First-principles data

When Au₂PtBa₆P (R3, #146) is calculated with GGA-PBEsol, the density of states N(E) averaged over approximately E_F ± 0.4 eV is 0.766 states/eV per atom.

We ran r²SCAN on yttrium-site tantalum (next to 12 Si) in RhY₂Si₃ (P6₃/mmc, #194) (1 in 8) and found that its density of states N(E) averaged over approximately E_F ± 0.4 eV is 0.289 states/eV per atom.

When Li substituting for Ag in PdAg3 (P63/mmc) (1 in 18) is calculated with r²SCAN+SOC, the density of states N(E) averaged over approximately E_F ± 0.4 eV is 0.265 states/eV per atom.

When gallium-site zinc in GaAuLa₆ (C2/m, #12) (1 in 4) is calculated with r²SCAN (remark: doubtful: the cells may differ in a second way, such as a distortion that only some of them made, so their differences needn't come from the stated change), the density of states N(E) averaged over approximately E_F ± 0.4 eV is 1.143 states/eV per atom.

When a neutral La vacancy in MgLaSn (P31m) (27-atom cell) is calculated with optB88-vdW, the density of states N(E) averaged over approximately E_F ± 0.4 eV is 0.656 states/eV per atom.

When AlCu₄ (P2₁3, #198) is calculated with HSE, the density of states N(E) averaged over approximately E_F ± 0.4 eV is 0.207 states/eV per atom.

When Ti₂ZrN₃ (P-3m1, #164) is calculated with LDA, the density of states N(E) averaged over approximately E_F ± 0.4 eV is 0.368 states/eV per atom.

When a neutral Ti vacancy in Ti2AlC (R-3m) (28-atom cell) is calculated with vdW-DF-C09, the density of states N(E) averaged over approximately E_F ± 0.4 eV is 0.532 states/eV per atom.